Relaxed structures from a DFT study of La on Al's site near the interface of amorphous Al2O3 on amorphous InGa3Zn2O8

They can include metastable forms and reference structures, such as a clean host or a free molecule. Learned potentials proposed many of the starting structures, and made any amorphous part.

A periodic cell (Al51Ga30In10LaO158Zn20, charge +2), relaxed in r2SCAN:
270
Lattice="11 0 0 0 11 0 0 0 25.3497" pbc="T T T"
O 7.849 9.378 0.221
Ga 8.316 3.892 0.253
O 0.296 9.933 0.292
In 2.508 3.913 0.437
Zn 7.44 0.293 0.582
Zn 3.605 0.699 0.702
O 5.586 7.213 0.673
Ga 5.531 5.247 0.93
Ga 9.592 9.116 0.904
Ga 3.472 7.371 0.969
O 3.683 5.487 1.148
O 8.979 5.461 1.069
O 5.829 3.195 1.204
In 0.011 6.218 1.225
O 1.546 7.75 1.171
O 8.981 2.812 1.61
O 3.028 2.32 1.697
Zn 10.925 2.897 1.707
O 3.328 10.093 1.709
O 0.404 1.025 1.776
Zn 1.476 9.7 1.893
O 9.026 10.546 2.132
O 6.292 0.336 2.16
O 0.81 4.483 2.311
O 9.892 7.797 2.293
Ga 6.042 2.07 2.599
Zn 8.328 6.41 2.663
O 6.034 5.509 2.756
O 3.977 7.825 2.771
O 7.289 7.987 3.048
Ga 10.337 0.37 3.136
Zn 8.677 3.643 3.262
Ga 5.661 7.277 3.317
Ga 3.906 9.868 3.423
In 7.351 10.001 3.412
Ga 2.838 2.011 3.469
O 0.427 9.837 3.599
Zn 4.796 4.553 3.84
O 1.01 6.753 3.83
O 4.676 2.525 3.87
Ga 10.74 8.08 3.919
O 7.269 2.397 3.971
Ga 1.302 4.86 4.045
O 2.907 0.338 4.119
O 8.779 5.247 4.199
O 10.05 1.85 4.269
Zn 2.843 7.155 4.297
O 5.486 9.791 4.361
O 1.765 2.959 4.593
O 3.16 5.222 4.657
O 8.677 10.671 4.938
O 3.034 8.911 5.043
Zn 1.667 10.327 5.128
Ga 8.378 1.506 5.188
O 5.286 7.221 5.17
Ga 5.589 2.446 5.539
O 5.978 4.273 5.54
O 10.066 8.001 5.587
Zn 10.803 2.965 5.788
O 0.577 4.775 5.793
Ga 4.732 8.881 5.919
In 7.879 5.038 6.067
O 6.796 1.231 6.294
O 8.848 2.926 6.43
Zn 4.904 5.813 6.368
In 2.502 3.913 6.481
Zn 10.815 6.402 6.583
O 4.133 2.506 6.708
In 9.19 9.592 6.686
O 0.648 10.304 6.714
O 4.631 10.47 6.95
O 7.167 9.137 7.223
O 9.224 5.732 7.402
O 0.993 2.631 7.51
Ga 6.372 10.776 7.519
O 1.422 7.043 7.554
O 3.699 5.111 7.738
O 6.387 5.833 7.691
O 4.322 8.071 7.722
Zn 1.406 0.7 7.776
Ga 0.965 8.769 7.802
O 8.891 0.25 8.199
In 8.04 2.189 8.245
O 10.185 8.671 8.283
Ga 4.426 1.942 8.42
Zn 3.069 6.806 8.614
Ga 3.895 9.812 8.603
O 6.115 1.235 8.75
In 6.232 7.764 8.713
O 3.148 0.72 8.774
Ga 5.388 4.81 8.986
O 2.111 9.464 9.026
Zn 8.753 5.211 9.148
Ga 0.307 2.795 9.257
O 7.091 3.893 9.401
O 5.586 9.73 9.495
O 0.325 0.924 9.578
O 9.565 3.257 9.579
O 4.375 3.314 9.662
Ga 9.482 7.86 9.723
O 4.932 6.33 9.941
O 7.827 7.056 9.855
Ga 9.625 0.099 10.004
O 10.202 6.254 10.214
O 1.382 3.923 10.28
Zn 2.089 0.126 10.366
Zn 6.228 0.223 10.565
O 8.084 1.033 10.651
O 2.576 7.202 10.725
O 9.461 9.371 10.751
In 1.035 5.899 10.916
Ga 3.072 3.361 10.965
In 7.967 3 11.138
O 3.29 9.95 11.361
O 2.503 1.713 11.494
Ga 4.276 6.561 11.712
Zn 7.738 6.551 11.761
O 10.499 0.019 11.959
O 5.412 1.041 12.11
O 3.562 4.772 12.056
Ga 2.304 8.635 12.1
O 8.299 4.669 12.265
O 5.958 7.043 12.383
Ga 9.807 9.287 12.643
O 0.572 8.351 12.804
O 10.749 1.117 12.882
O 0.711 5.641 12.93
O 8.357 8.061 12.941
Zn 4.322 10.524 12.932
Ga 1.688 1.147 13.034
O 3.509 7.672 13.143
La 10.726 3.658 13.292
Ga 6.218 1.848 13.505
O 8.112 2.176 13.581
O 5.984 3.677 13.554
Ga 6.609 8.25 13.647
O 2.311 10.613 13.69
Zn 4.124 4.255 13.807
O 1.643 2.688 13.93
Al 7.659 4.256 13.918
O 6.096 10.059 13.878
Al 0.717 6.999 14.028
O 9.598 10.1 14.348
Ga 9.269 0.933 14.672
O 9.256 4.432 14.791
O 7.279 5.752 14.803
O 10.295 7.221 15.009
Al 3.719 7.573 15.016
O 4.164 5.766 15.081
O 5.441 1.437 15.178
O 1.999 6.816 15.192
O 5.771 7.688 15.244
O 3.561 9.291 15.407
Al 2.171 10.352 15.49
Al 6.247 10.855 15.481
O 10.432 2.107 15.565
O 3.279 3.507 15.56
Al 8.836 6.33 15.591
Al 9.964 8.908 15.65
Al 1.537 2.604 15.765
O 0.774 4.281 15.827
Al 5.778 5.899 15.812
O 7.905 0.397 15.917
Al 2.43 5.177 15.851
O 2.221 1.014 16.039
O 8.385 8.132 16.094
O 0.589 9.604 16.079
Al 4.738 2.767 16.26
Al 9.818 3.674 16.417
O 5.812 4.164 16.528
O 5.779 9.767 16.735
Al 6.766 8.235 16.827
O 8.117 2.909 16.959
O 8.985 5.263 17.045
O 4.006 7.524 17.115
O 6.678 6.399 17.315
Al 4.163 9.264 17.268
Al 7.335 4.452 17.436
Al 7.952 1.253 17.519
O 2.75 10.221 17.544
O 2.542 5.269 17.601
O 4.292 1.949 17.706
O 1.542 2.597 17.775
Al 2.635 1.056 17.942
Al 1.008 9.6 17.865
O 10.354 3.5 18.209
Al 2.798 6.898 18.205
O 1.418 7.952 18.303
O 6.554 0.658 18.382
O 9.419 0.865 18.427
Al 1.21 4.342 18.404
O 10.264 9.125 18.378
O 0.9 0.258 18.613
Al 10.955 1.851 18.604
O 0.163 5.756 18.648
O 7.016 8.55 18.561
Al 9.512 5.081 19.021
Al 7.314 6.836 19.042
Al 10.763 7.461 19.083
Al 5.144 1.537 19.247
O 7.559 4.736 19.166
O 9.037 6.846 19.262
O 4.638 9.331 19.331
Al 9.519 10.352 19.415
Al 6.425 9.999 19.523
O 3.342 0.922 19.681
O 3.493 6.758 19.795
O 1.951 4.268 20.108
O 5.994 6.412 20.145
O 6.01 2.827 20.209
O 0.517 1.95 20.292
O 8.029 10.33 20.279
Al 1.066 0.197 20.508
Al 4.904 7.817 20.496
O 5.602 0.367 20.609
Al 6.19 4.638 20.558
O 2.128 9.743 20.587
O 9.896 4.679 20.721
Al 3.825 10.452 20.666
O 0.234 7.474 20.79
O 10.497 10.421 20.843
Al 3.016 5.487 20.892
O 6.288 8.807 21.211
Al 1.401 3.041 21.283
O 4.441 4.575 21.412
Al 6.645 1.667 21.554
Al 0.149 5.801 21.623
Al 1.773 8.18 21.558
O 3.701 8.29 21.805
O 8.323 2.363 21.946
Al 7.661 9.663 21.882
O 7.249 4.878 22.043
O 1.916 6.292 22.002
Al 8.907 4.2 22.108
O 1.081 0.457 22.305
O 2.774 2.454 22.276
O 0.562 4.027 22.437
O 3.939 10.918 22.509
Al 10.68 10.246 22.629
Al 4.217 3.376 22.686
O 9.13 9.089 22.725
O 7.052 0.142 22.763
O 5.687 2.426 22.875
O 9.855 5.964 22.868
Al 2.553 0.844 23.073
O 0.883 8.889 23.051
O 5.064 6.427 23.349
Al 6.628 5.786 23.427
Al 4.267 7.939 23.424
Al 9.321 7.486 23.538
Al 5.413 10.831 23.509
Al 8.752 1.736 23.558
O 10.049 0.564 23.933
O 9.33 3.586 23.913
O 7.631 7.144 23.984
O 5.501 9.134 24.022
Al 0.091 4.016 24.089
O 4.111 3.492 24.451
O 2.97 8.066 24.604
O 2.169 0.599 24.735
Al 5.75 2.585 24.77
O 6.693 4.62 24.819
Al 1.139 8.435 24.778
O 5.206 0.836 24.947
O 7.571 1.965 24.871
O 0.98 5.214 24.996
O 10.338 7.747 24.977
Al 6.644 8.214 25.027
O 0.58 2.651 25.113
Al 0.468 0.791 25.265

A periodic cell (Al51Ga30In10LaO158Zn20, charge +2), relaxed in r2SCAN:
270
Lattice="11 0 0 0 11 0 0 0 25.3497" pbc="T T T"
Ga 8.33 3.932 0.237
O 7.854 9.389 0.226
O 0.307 9.953 0.296
In 2.513 3.934 0.418
Zn 7.492 0.324 0.598
O 5.586 7.209 0.633
Zn 3.593 0.73 0.713
Ga 5.536 5.254 0.925
Ga 9.602 9.151 0.907
O 8.978 5.516 1.028
Ga 3.495 7.385 0.963
O 3.688 5.499 1.139
O 5.792 3.219 1.174
In 0.016 6.253 1.218
O 1.566 7.775 1.174
O 8.99 2.865 1.594
O 2.979 2.343 1.691
Zn 10.934 2.927 1.698
O 3.31 10.127 1.72
O 0.383 1.053 1.794
Zn 1.462 9.73 1.915
O 6.269 0.38 2.122
O 9.025 10.609 2.103
O 0.768 4.534 2.3
O 9.889 7.845 2.3
Ga 6.026 2.113 2.579
Zn 8.322 6.446 2.627
O 6.044 5.533 2.742
O 4.008 7.851 2.751
O 7.288 8.021 3.025
Ga 10.307 0.429 3.174
Zn 8.684 3.702 3.253
Ga 5.675 7.294 3.343
Ga 3.902 9.914 3.428
In 7.331 10.04 3.351
Ga 2.796 2.057 3.473
O 0.404 9.886 3.618
O 4.642 2.585 3.821
Zn 4.741 4.616 3.793
O 0.984 6.816 3.837
O 7.271 2.476 3.896
Ga 10.723 8.131 3.931
Ga 1.252 4.907 4.031
O 2.892 0.382 4.13
O 8.773 5.317 4.183
Zn 2.84 7.194 4.242
O 10.016 1.899 4.331
O 5.495 9.816 4.33
O 1.706 3.017 4.572
O 3.103 5.274 4.555
O 8.626 10.715 4.883
O 3.072 8.933 5.02
Zn 1.685 10.312 5.139
Ga 8.307 1.57 5.17
O 5.339 7.229 5.191
Ga 5.5 2.536 5.5
O 5.938 4.347 5.513
O 10.105 8.074 5.637
O 0.478 4.862 5.767
Zn 10.654 3.083 5.926
Ga 4.803 8.921 5.903
In 7.831 5.133 6.036
O 6.691 1.304 6.16
O 8.695 3.042 6.41
Zn 4.86 5.816 6.395
In 2.384 3.945 6.457
O 4.037 2.573 6.636
Zn 10.782 6.447 6.638
In 9.029 9.544 6.601
O 0.669 10.339 6.726
O 4.664 10.563 6.901
O 7.008 9.135 7.149
O 9.068 6.031 7.378
Ga 6.439 10.915 7.426
Zn 1.301 0.916 7.576
O 0.925 2.778 7.567
O 3.456 5.273 7.553
O 4.255 8.165 7.652
O 6.322 5.871 7.756
O 8.525 0.278 7.894
O 1.093 7.183 7.939
Ga 0.839 8.973 7.995
In 7.927 2.354 8.297
Ga 4.358 2.061 8.35
Zn 2.97 6.897 8.401
O 10.012 9.161 8.547
Ga 3.875 9.942 8.487
O 3.058 0.845 8.702
O 6.024 1.336 8.696
In 6.115 7.865 8.726
Zn 8.793 5.32 9.111
O 2.184 9.512 9.095
O 9.537 3.451 9.168
Ga 5.615 4.942 9.213
O 0.109 0.881 9.268
Ga 0.237 2.853 9.517
O 4.428 3.521 9.486
O 5.404 9.771 9.587
Ga 9.5 10.98 9.586
O 7.194 4.058 9.692
O 4.777 6.473 9.908
O 7.698 7.286 9.948
Ga 9.335 8.082 9.905
O 1.457 4.308 10.034
Zn 1.84 0.263 10.121
O 8.089 1.056 10.328
O 10.074 6.468 10.303
Zn 6.17 0.308 10.533
Ga 3.101 3.795 10.716
In 0.988 6.185 10.844
O 2.51 7.535 11.041
O 9.493 9.603 11.003
O 2.671 2.026 11.147
In 8.593 2.859 11.197
O 10.666 2.505 11.326
Zn 7.801 6.351 11.743
Ga 4.26 6.798 11.724
O 1.233 10.422 11.668
O 3.693 4.956 12.007
O 5.367 0.663 12.24
O 8.572 4.605 12.362
O 6.02 6.914 12.419
Ga 2.128 8.894 12.378
O 2.278 2.28 12.559
Ga 9.782 9.099 12.771
O 0.76 5.736 12.863
Ga 1.423 0.683 12.995
O 8.466 7.823 12.989
O 3.766 8.135 13.141
O 0.504 8.329 13.127
La 0.007 3.668 13.233
O 8.289 1.549 13.332
Ga 6.422 1.572 13.418
O 6.284 3.443 13.484
Zn 4.521 10.203 13.466
Zn 4.466 4.171 13.577
Ga 6.747 8.103 13.66
O 2.543 10.459 13.773
Al 7.844 4.166 13.929
O 6.42 9.909 14.014
O 0.259 1.408 14.198
Al 0.742 6.892 14.161
O 9.708 10.025 14.365
Ga 9.434 0.899 14.751
O 7.55 5.669 14.817
O 9.207 3.545 14.859
O 4.357 5.732 14.933
O 2.178 6.668 15.107
Al 3.861 7.516 15.073
O 5.664 1.284 15.167
O 3.607 3.374 15.153
O 10.383 7.087 15.26
O 5.928 7.593 15.275
O 1.105 3.935 15.397
O 3.753 9.251 15.477
Al 2.672 4.897 15.643
Al 2.333 10.282 15.596
Al 6.497 10.762 15.574
Al 5.938 5.802 15.729
Al 10.09 8.882 15.728
Al 1.115 2.218 15.903
Al 8.832 6.425 15.857
O 2.33 0.988 16.012
O 8.112 0.31 16.062
Al 4.876 2.644 16.113
O 0.719 9.557 16.105
O 8.463 8.18 16.191
O 10.429 1.79 16.438
O 5.896 4.113 16.462
Al 9.555 3.372 16.616
O 5.875 9.692 16.782
Al 6.814 8.177 16.88
O 8.993 5.077 17.01
O 4.086 7.452 17.101
O 7.979 2.775 17.283
O 6.816 6.324 17.282
O 2.572 5.128 17.426
Al 4.267 9.203 17.373
Al 7.287 4.388 17.533
O 2.838 10.192 17.53
O 4.388 1.942 17.638
Al 7.992 1.091 17.684
O 1.573 2.544 17.769
Al 2.729 1.063 17.92
Al 1.099 9.558 17.903
Al 2.831 6.754 18.101
O 10.373 3.475 18.299
O 1.501 7.884 18.256
O 6.55 0.494 18.438
Al 1.282 4.256 18.393
O 10.341 9.07 18.371
Al 10.93 1.75 18.518
O 0.955 0.21 18.595
O 0.256 5.699 18.609
O 7.024 8.445 18.624
O 9.397 0.768 18.66
Al 9.599 5.022 19.027
Al 10.852 7.399 19.042
Al 7.369 6.746 19.09
O 9.115 6.788 19.147
Al 5.191 1.49 19.223
O 7.584 4.754 19.226
O 4.654 9.276 19.329
Al 9.541 10.213 19.486
O 3.431 0.902 19.629
Al 6.445 9.916 19.586
O 3.511 6.667 19.72
O 1.995 4.206 20.083
O 0.536 1.903 20.246
O 6.05 2.786 20.188
O 6.003 6.369 20.156
O 8.051 10.186 20.339
Al 1.052 0.17 20.504
Al 4.895 7.754 20.488
O 5.62 0.326 20.643
Al 6.19 4.598 20.59
O 2.153 9.739 20.567
O 9.91 4.699 20.747
Al 3.85 10.444 20.669
O 0.259 7.444 20.762
Al 3.027 5.447 20.869
O 10.54 10.319 20.875
O 6.256 8.762 21.249
Al 1.397 2.993 21.26
O 4.453 4.536 21.398
Al 6.654 1.631 21.562
Al 0.17 5.789 21.645
Al 1.78 8.167 21.551
O 3.686 8.24 21.777
O 8.332 2.337 21.946
O 1.935 6.261 21.977
Al 7.638 9.605 21.952
Al 8.909 4.16 22.103
O 7.265 4.86 22.054
O 2.782 2.415 22.248
O 1.075 0.445 22.304
O 0.586 3.999 22.423
O 3.927 10.885 22.512
Al 4.211 3.345 22.673
Al 10.689 10.227 22.658
O 7.054 0.121 22.785
O 9.139 9.072 22.769
O 5.692 2.413 22.861
O 9.906 5.965 22.907
Al 2.547 0.824 23.075
O 0.9 8.868 23.052
O 5.074 6.421 23.3
Al 6.636 5.788 23.423
Al 4.279 7.931 23.404
Al 5.404 10.831 23.519
Al 8.758 1.731 23.569
Al 9.343 7.474 23.573
O 10.05 0.56 23.946
O 9.336 3.583 23.897
O 7.64 7.149 23.976
O 5.512 9.129 24.009
Al 0.098 4.032 24.074
O 4.105 3.497 24.426
O 2.989 8.069 24.594
O 2.161 0.606 24.738
Al 5.745 2.588 24.761
O 6.703 4.628 24.808
Al 1.165 8.449 24.789
O 5.172 0.854 24.932
O 7.567 1.971 24.866
O 0.986 5.23 24.983
O 10.359 7.766 24.997
Al 6.656 8.222 25.027
O 0.577 2.666 25.105
Al 0.467 0.812 25.281

A periodic cell (Al51Ga30In10LaO158Zn20, charge +1, net moment 1 μB), relaxed in r2SCAN:
270
Lattice="11 0 0 0 11 0 0 0 25.3497" pbc="T T T"
Ga 8.336 3.894 0.248
O 7.862 9.373 0.225
O 0.306 9.924 0.289
In 2.521 3.901 0.443
Zn 7.521 0.313 0.614
Zn 3.615 0.676 0.709
O 5.591 7.204 0.665
Ga 5.537 5.243 0.944
Ga 9.606 9.109 0.899
Ga 3.481 7.366 0.988
O 3.686 5.48 1.145
O 8.992 5.468 1.055
O 5.807 3.194 1.192
In 0.025 6.209 1.24
O 1.55 7.746 1.185
O 9.008 2.812 1.595
O 3.009 2.294 1.697
Zn 10.948 2.878 1.711
O 3.332 10.06 1.705
O 0.399 1.002 1.792
Zn 1.47 9.717 1.904
O 6.282 0.336 2.13
O 9.027 10.564 2.103
O 0.81 4.473 2.314
O 9.89 7.803 2.294
Ga 6.027 2.071 2.588
Zn 8.323 6.392 2.649
O 6.018 5.497 2.773
O 3.984 7.794 2.79
O 7.29 7.96 3.059
Ga 10.315 0.371 3.171
Zn 8.717 3.619 3.272
Ga 5.664 7.258 3.382
Ga 3.897 9.825 3.428
In 7.333 9.985 3.363
Ga 2.819 1.995 3.478
O 0.422 9.836 3.609
Zn 4.755 4.552 3.85
O 0.975 6.729 3.846
O 7.276 2.413 3.908
O 4.655 2.513 3.85
Ga 10.74 8.08 3.918
O 2.909 0.31 4.109
Ga 1.278 4.816 4.065
O 8.768 5.245 4.186
O 10.019 1.853 4.303
Zn 2.818 7.129 4.302
O 5.491 9.71 4.327
O 1.743 2.941 4.596
O 3.115 5.213 4.638
O 8.665 10.657 4.869
O 3.054 8.875 5.054
Zn 1.691 10.295 5.146
Ga 8.306 1.493 5.166
O 5.307 7.153 5.229
Ga 5.51 2.427 5.538
O 5.923 4.251 5.542
O 10.091 8.015 5.603
O 0.493 4.743 5.793
Zn 10.705 2.934 5.922
Ga 4.783 8.844 5.933
In 7.817 5.042 6.032
O 6.705 1.172 6.182
O 8.718 2.955 6.387
Zn 4.829 5.742 6.438
In 2.384 3.875 6.551
Zn 10.768 6.368 6.576
In 9.063 9.506 6.606
O 4.052 2.502 6.685
O 0.641 10.316 6.702
O 4.634 10.451 6.922
O 7.051 9.053 7.105
O 9.073 5.942 7.346
Ga 6.394 10.77 7.522
O 0.923 2.595 7.56
Zn 1.397 0.739 7.733
O 3.522 5.149 7.708
O 1.219 7.098 7.673
O 6.334 5.747 7.753
O 4.288 8.05 7.751
Ga 0.866 8.848 7.854
O 8.639 0.211 7.977
In 7.974 2.26 8.253
Ga 4.389 1.966 8.389
O 10.077 9.009 8.464
Zn 2.962 6.808 8.58
Ga 3.899 9.817 8.565
O 3.142 0.712 8.747
O 6.089 1.302 8.681
In 6.197 7.736 8.702
O 2.123 9.439 9.027
Zn 8.799 5.242 9.082
O 9.58 3.352 9.152
Ga 5.539 4.771 9.172
O 5.638 9.8 9.412
O 0.257 0.754 9.513
Ga 0.257 2.696 9.517
O 4.412 3.317 9.646
O 7.191 3.925 9.585
Ga 9.561 10.945 9.656
O 7.811 7.228 9.904
Ga 9.48 7.966 9.851
O 1.536 4.008 10.009
O 4.965 6.31 9.988
O 10.187 6.324 10.18
Zn 2.099 0.081 10.321
O 8.166 1.001 10.445
Zn 6.259 0.321 10.509
O 2.553 7.16 10.706
Ga 3.059 3.36 10.906
In 1.009 5.825 10.86
O 9.675 9.512 10.93
In 8.464 2.934 11.164
O 3.306 9.921 11.338
O 2.391 1.721 11.395
O 10.547 2.662 11.388
Ga 4.251 6.512 11.724
Zn 7.673 6.457 11.726
Ga 2.314 8.588 12.035
O 5.407 1.042 12.078
O 3.562 4.722 12.055
O 8.324 4.695 12.282
O 5.928 6.997 12.402
Ga 9.784 9.124 12.739
O 0.597 8.397 12.843
O 10.636 0.974 12.925
Ga 1.516 1.159 12.933
O 0.775 5.708 12.896
O 8.332 7.978 12.924
Zn 4.293 10.577 12.903
O 3.474 7.635 13.134
Ga 6.233 1.89 13.44
O 8.116 2.181 13.508
La 10.828 3.719 13.45
O 5.972 3.697 13.616
Ga 6.587 8.216 13.629
O 2.303 10.686 13.632
Zn 4.087 4.198 13.811
O 6.109 10.032 13.83
O 1.753 2.63 13.939
Al 7.66 4.277 13.891
Al 0.766 7.02 14.038
O 9.627 10.05 14.327
Ga 9.35 0.955 14.543
O 7.284 5.782 14.787
O 9.204 4.413 14.871
O 10.314 7.208 15.006
Al 3.724 7.564 14.996
O 5.488 1.426 15.136
O 4.168 5.756 15.076
O 2.017 6.828 15.23
O 5.755 7.685 15.239
O 3.539 9.302 15.362
Al 2.154 10.379 15.398
Al 6.313 10.852 15.411
O 10.434 2.103 15.605
O 3.333 3.493 15.596
Al 8.848 6.294 15.595
Al 9.986 8.891 15.693
Al 1.624 2.597 15.772
O 0.866 4.28 15.838
Al 5.791 5.888 15.798
O 7.968 0.399 15.854
Al 2.487 5.183 15.875
O 2.249 0.988 16.07
O 8.4 8.115 16.099
O 0.618 9.61 16.063
Al 4.804 2.739 16.241
Al 9.752 3.614 16.461
O 5.832 4.165 16.534
O 5.81 9.781 16.68
Al 6.773 8.23 16.819
O 8.097 2.889 17.018
O 8.979 5.252 17.085
O 4.028 7.549 17.103
Al 4.177 9.288 17.148
O 6.676 6.401 17.315
Al 7.987 1.205 17.487
Al 7.326 4.452 17.465
O 2.587 5.286 17.625
O 2.802 10.209 17.589
O 4.35 1.921 17.689
O 1.586 2.592 17.788
Al 1.059 9.604 17.849
Al 2.682 1.041 17.946
O 10.377 3.487 18.211
Al 2.838 6.924 18.212
O 1.438 7.952 18.298
O 10.288 9.12 18.338
O 6.598 0.623 18.38
O 9.453 0.844 18.414
Al 1.232 4.347 18.38
O 0.933 0.247 18.617
Al 10.992 1.839 18.592
O 0.173 5.757 18.624
O 7.027 8.556 18.551
Al 9.525 5.091 19.015
Al 7.327 6.844 19.044
Al 10.789 7.46 19.07
Al 5.191 1.531 19.238
O 7.565 4.756 19.186
O 9.054 6.861 19.265
O 4.683 9.338 19.396
Al 9.547 10.336 19.403
Al 6.452 9.999 19.53
O 3.389 0.935 19.683
O 3.509 6.776 19.809
O 1.951 4.276 20.105
O 6.034 2.838 20.198
O 6.008 6.426 20.156
O 0.536 1.938 20.29
O 8.063 10.304 20.281
Al 1.085 0.187 20.51
Al 4.927 7.832 20.527
O 5.653 0.385 20.619
Al 6.204 4.65 20.565
O 2.159 9.745 20.598
O 9.912 4.684 20.714
Al 3.854 10.462 20.663
O 0.266 7.47 20.778
O 10.524 10.396 20.836
Al 3.026 5.491 20.885
Al 1.411 3.041 21.276
O 6.324 8.797 21.257
O 4.45 4.575 21.404
Al 6.663 1.684 21.55
Al 0.166 5.8 21.619
Al 1.802 8.176 21.563
O 3.712 8.275 21.834
O 8.342 2.367 21.942
Al 7.693 9.667 21.893
O 1.928 6.282 22.008
Al 8.928 4.205 22.109
O 7.266 4.879 22.05
O 1.096 0.449 22.308
O 2.783 2.45 22.271
O 0.565 4.015 22.436
O 3.964 10.922 22.502
Al 10.703 10.236 22.629
Al 4.225 3.376 22.68
O 9.158 9.086 22.735
O 7.088 0.151 22.779
O 5.705 2.441 22.869
O 9.865 5.966 22.857
Al 2.57 0.837 23.074
O 0.904 8.878 23.055
Al 6.645 5.783 23.437
O 5.081 6.417 23.351
Al 4.282 7.928 23.446
Al 9.336 7.481 23.543
Al 5.436 10.828 23.511
Al 8.748 1.719 23.552
O 10.056 0.557 23.932
O 9.342 3.582 23.911
O 7.647 7.144 23.991
O 5.509 9.135 24.037
Al 0.105 3.996 24.092
O 4.113 3.495 24.441
O 2.98 8.051 24.619
O 2.177 0.582 24.735
Al 5.751 2.584 24.768
O 6.709 4.619 24.827
Al 1.154 8.425 24.786
O 5.189 0.848 24.928
O 7.577 1.963 24.873
O 0.985 5.197 25.002
O 10.356 7.736 24.978
Al 6.655 8.212 25.035
O 0.594 2.632 25.113
Al 0.477 0.78 25.27
